Q: What does r²SCAN give for a Se-on-O substitution in m-HfO2 (on O bonded to 4 Hf at 2.20 Å on average, magnetization 0 μB per cell at charge +6 and 1 μB per cell at charge +5, not the lowest-energy form at charge +6) (remark: it has rearranged away from the named sites; one charge is never the lowest (negative U); an unsure charge correction; one vibration describes it poorly; one charge would lose its carrier to a band; from an extrapolated curve; such barriers missed their lab check, and real ones can be far lower)?
A: The classical capture barrier from the configuration-coordinate curves (electron capture at charge +6) is 0.56 eV.

Task: estimate the rev-vdW-DF2 result for CH3C(C)CH2(ads) on CoAl(110) with Al/Co termination.
Answer: net Bader charge on the adsorbate -1.09 e, work function change on adsorption (one adsorbate per 0.91 nm²) -0.73 eV and highest harmonic wavenumber of the adsorbate 3021 cm-1

Task: estimate the HSE06-D3(BJ)//r2SCAN+rVV10 result for the reaction Ru(dmbd)(CO)3 → C9H9O3Ru* + H* (by C-H scission; Ru(dmbd)(CO)3 = tricarbonyl(2,3-dimethylbutadiene)ruthenium) on amorphous WO3 with 4.1 OH per nm² (a model of tungsten's native oxide) (1.46 nm² cell) (remark: not checked against measurements; one patch of a glass that a learned potential made).
Answer: reaction energy (from the separated reactants to the adsorbed products) 0.68 eV

Q: What does RPBE on r2SCAN geometries give for Au migration by the vacancy mechanism in TaC (Fm-3m) (on C's site, paired with a vacancy of C, rich limits set by the pure elements or spontaneous vacancies, ignoring other compounds) (remark: the same calculation in r2SCAN missed its lab check; diffusion in real samples may be far faster)?
A: The activation energy of diffusion with equilibrium vacancies (Ta-rich) is 3.16 eV and the activation energy of diffusion with equilibrium vacancies (C-rich) is 3.58 eV.

Task: estimate the r2SCAN on r2SCAN+rVV10 geometries result for a surface Si atom (bonded to 4 O; 2.2 Å below the adsorbate-free surface's top heavy atom) beside reacted Cl2 (split into CH3Cl (with CH3 from the slab, with no bond to the surface) and Cl (on Si)) on amorphous SiO2 with 4.1 Si-CH3 groups/nm² (adsorbate coverage of 0.69 per nm²) (remark: one small patch, and a learned potential made the glass; other products may be lower).
Answer: Bader charge of Si (ground state) 3.23 e and Bader charge of Si (with the core hole, counting its charge) 3.48 e

Q: What does r2SCAN with HSE06 band edges give for a Fe interstitial defect in HfZrO4 (hafnium zirconium oxide) (P-1) (ordered phase of the alloy, optimal growth conditions for incorporation, Fe chemical potential 0 eV relative to its elemental reference) (remark: a lower state may be missing; an unsure finite-size correction; not checked against measurements)?
A: The formation energy with Fermi level at valence band top (charge +4) is -6.24 eV.

Task: estimate the LAK on r2SCAN geometries result for an H atom (neighbours Ga at 1.58 Å (which has 3 O), Zn at 2.07 Å (3 O); nearest O at 2.84 and 2.85 Å) at an O vacancy holding one H (charge -1; as H on metal; the missing O was bonded to 2 Ga and 1 Zn; nearest metals Ga at 1.8 Å, Zn at 2.0 Å, Ga at 2.8 Å, Zn at 3.1 Å and Zn at 3.6 Å) in reduced-density amorphous InGaZnO4 (ρ = 5.24 g cm⁻³) (remark: such values missed their lab check, which had only other elements; a learned potential made the glass; it may ionize in a larger cell; metals trap two of the electrons, and in HSE06 such forms are almost never as stable as charge +1).
Answer: quadrupole coupling C_Q of ²H 0.075 MHz and field-gradient asymmetry η 0.16

Q: What does scalar-relativistic Hartree-Fock give for an isolated pair of neutral Sr and Hf atoms (lowest electronic state found, relative to the separate atoms) (remark: not checked against measurements; lacks spin-orbit coupling, which matters here)?
A: The interaction energy (1.1 Å apart) is 151.8 eV, the interaction energy (1.2 Å apart) is 101.5 eV, the interaction energy (1.3 Å apart) is 68.94 eV, the interaction energy (1.4 Å apart) is 47.64 eV, the interaction energy (1.5 Å apart) is 33.36 eV and the interaction energy (1.6 Å apart) is 23.63 eV.

Q: What does LAK on r2SCAN geometries give for an O atom (bonded to 1 In, 1 Ga and 1 Zn at 1.85 to 2.06 Å) in amorphous phase of In-Ga-Zn-O with 10:1:1 cation stoichiometry (pristine structure from quench run 4) (remark: such values missed their lab check; a learned potential made the glass)?
A: The quadrupole coupling C_Q of ¹⁷O is 5.22 MHz.

Q: What does r2SCAN+rVV10 give for wurtzite AlN with In on 25% of the cation sites, with the dopants filling whole columns along c (stress-free, Al36In12N48 cell, single domain) (remark: not checked against measurements)?
A: The piezoelectric constant e33 is 1.39 C/m², the piezoelectric constant e31 is -0.60 C/m², the piezoelectric constant e15 is -0.36 C/m² and the piezoelectric constant e31,f of a clamped film is -1.02 C/m².

Q: What does HSE06 on r2SCAN geometries give for an O atom (bonded to 2 In and 2 Zn; 3.13 Å from the defect) at an O vacancy (charge 0; the missing O was bonded to 1 In and 3 Zn; nearest metals Zn at 1.7 Å, Zn at 1.9 Å, In at 2.2 Å, Zn at 2.4 Å and Zn at 3.1 Å) in amorphous indium-zinc oxide (1:3 In:Zn) (remark: such values missed their lab check; a learned potential made the glass; it may ionize in a larger cell; the sign means little, as η is near 1)?
A: The quadrupole coupling C_Q of ¹⁷O is 3.53 MHz.

Q: What does r²SCAN give for La on Zr's site next to interstitial H in monoclinic ZrO2 (P21/c) (charge 0, C1 symmetry, local vibrational mode: the highest of 2, mainly a stretch of O-H) (remark: the structure may be metastable in r2SCAN; rough, as the stretch pulls hard on its neighbours)?
A: The isotope shift of the harmonic wavenumber (D in place of the defect's H) is -924.4 cm-1, the harmonic H/D wavenumber ratio (D in place of the defect's H) is 1.375 and the isotope shift of the harmonic wavenumber (¹⁸O in place of ¹⁶O at an O 0.98 Å from the defect's H) is -10.7 cm-1.

Task: estimate the PBEsol ΔSCF on r2SCAN+rVV10 geometries result for a surface Ru atom (bonded to 9 Ru, and to B and Cl of the adsorbate; 0.1 Å above the adsorbate-free surface's top heavy atom; one of 3 alike) beside intact adsorbed BCl3 on bare Ru(0001) (coverage 0.99 per nm²) (remark: its lab check passed, but had no case like this; at best metastable, as a reacted form is lower).
Answer: core-level Ru 3d5/2 binding energy (from the Fermi level, calibrated to one measured line) 279.78 eV and core-level Ru 3d5/2 binding-energy shift (relative to the substrate's own line) -0.21 eV

Q: What does ωB97M-V//ωB97X-D3(BJ) give for the dissociation of GeBrI⁻ into GeBr and I⁻ in the gas phase (remark: not checked against measurements)?
A: The dissociation energy at 0 K is 1.46 eV.

Task: estimate the optB88-vdW//rev-vdW-DF2 result for the reaction Ir(CH2CHCHCH2)Cp(g) + 47/2 N2O(g) → Ir(s) + 9 CO2(g) + 47/2 N2(g) + 11/2 H2O(g) (remark: this method missed its lab check, putting depositions too far uphill).
Answer: electronic reaction energy -59.11 eV, reaction free energy with each gas at 1 bar (200 °C) -69.78 eV, reaction free energy with each gas at 1 bar (300 °C) -71.79 eV and reaction free energy with each gas at 1 bar (400 °C) -73.85 eV

Task: estimate the r2SCAN with semicore states result for an In atom (bonded to 7 O at 2.17 to 2.63 Å) in amorphous phase of In-Ga-Zn-O with 4:1:1 cation stoichiometry (pristine structure from quench run 4) (remark: such values missed their lab check, which had only other elements; a learned potential made the glass; the sign means little, as η is near 1).
Answer: quadrupole coupling C_Q of ¹¹⁵In -175 MHz